Computed values

Formula & System & Theory & Remark & E$_{th}$ (thermochemical, 0 K) [eV] \\
\hline
the gas-phase dissociative electron attachment e⁻ + RuBr2(CO) → RuBr(CO) + Br⁻ & - & B2GP-PLYP-D3(BJ)//ωB97X-D3(BJ) & not checked against measurements; a ground state's spin is unsure & -0.32 \\
dissociative ionization of gas-phase IrHF$_3$ by electron impact to give IrHF$_2$⁺ + F + 2e⁻ & - & CCSD(T)//ωB97X-D3(BJ) & not checked against measurements & 13.19 \\
gas-phase dissociative ionization e⁻ + Cu(acac)(C2H4) → Cu(acac) + C2H4⁺ + 2 e⁻ & acac: acetylacetonato & r2SCAN-D4//ωB97X-D3(BJ) & not checked against measurements & 12.19 \\
gas-phase dissociative ionization e⁻ + SnEt3Cl → SnEt2Cl + C2H5⁺ + 2 e⁻ & - & r2SCAN-D4//ωB97X-D3(BJ) & not checked against measurements & 10.68 \\
Ru(CO)⁻ + PH$_3$⁺ ion-pair channel of gas-phase Ru(CO)(PH$_3$) under electron impact & - & CCSD(T)//ωB97X-D3(BJ) & not checked against measurements; a ground state's spin is unsure; spin-contaminated & 9.76 \\
the gas-phase ion-pair formation e⁻ + CF3CHFCHF2 → CF3CHFCHF⁺ + F⁻ + e⁻ & parent molecule: 1,1,1,2,3,3-hexafluoropropane & r2SCAN-D4//ωB97X-D3(BJ) & not checked against measurements & 10.54 \\
gas-phase dissociative attachment (e + Nb(SH)$_2$ → SH⁻ + Nb(SH)) & - & PBE0-D3(BJ)//ωB97X-D3(BJ) & not checked against measurements & 1.45 \\
reaction TeO$_2$Cl(g) + e⁻ → TeOCl⁺(g) + O⁻(g) + e⁻ & - & CCSD(T)//ωB97X-D3(BJ) & not checked against measurements & 9.96 \\
gas-phase dissociative ionization e⁻ + SnCl2(NHMe2) → SnCl(NHMe2)⁺ + Cl + 2 e⁻ & - & B2GP-PLYP-D3(BJ)//ωB97X-D3(BJ) & not checked against measurements & 10.08 \\
gas-phase dissociative ionization e⁻ + SiH3(StBu) → SiH3 + StBu⁺ (rearranged) + 2 e⁻ & - & PBE0-D3(BJ)//ωB97X-D3(BJ) & not checked against measurements & 9.81 \\
the gas-phase dissociative electron attachment e⁻ + Si(OEt)2 → Si(OEt) + OEt⁻ & - & CCSD(T)//ωB97X-D3(BJ) & not checked against measurements & 3.16 \\
gas-phase dissociative electron attachment e⁻ + Pd(hfac) → Pd + hfac⁻ & hfac: hexafluoroacetylacetonato & ωB97M-V//ωB97X-D3(BJ) & not checked against measurements & -1.22 \\